{"formula": "La₄S₅O", "sg": "Cm, no. 8", "xc": "PBE", "directionally averaged hole effective mass (harmonic mean) [m_e]": 0.727, "Hill shear modulus [GPa]": 23.65, "aggregate Young's modulus Y (VRH) [GPa]": 63.00, "Poisson's ratio (Hill)": 0.332, "longitudinal wave speed cL in a polycrystal [km/s]": 4.463}
{"formula": "YSc₂AlN₄", "sg": "I4̄m2, no. 119", "xc": "LDA", "remark": "doubtful: the gap is so narrow that the bands may be inverted", "directionally averaged hole effective mass (harmonic mean) [m_e]": 0.297}
{"formula": "Zn₄TeSSe₂", "sg": "Cm, no. 8", "xc": "PBE", "directionally averaged hole effective mass (harmonic mean) [m_e]": 0.239}
{"formula": "GaAlPSb", "sg": "R3m, no. 160", "xc": "rSCAN", "directionally averaged hole effective mass (harmonic mean) [m_e]": 0.170}
{"formula": "ScInGaAl₂N₅", "sg": "Cm, no. 8", "xc": "LDA", "remark": "doubtful", "directionally averaged hole effective mass (harmonic mean) [m_e]": 1.711}
{"formula": "CsKBr₂", "sg": "R3̄m, no. 166", "xc": "PBEsol", "directionally averaged hole effective mass (harmonic mean) [m_e]": 1.441}
{"formula": "PbO", "sg": "Pmn2₁, no. 31", "case": "two-dimensional crystal, 4 layers", "xc": "LDA", "directionally averaged hole effective mass (harmonic mean) [m_e]": 2.296}
{"formula": "Sc₂AlGaSiO₈", "sg": "Cm, no. 8", "xc": "PBEsol", "remark": "doubtful", "directionally averaged hole effective mass (harmonic mean) [m_e]": 2.251}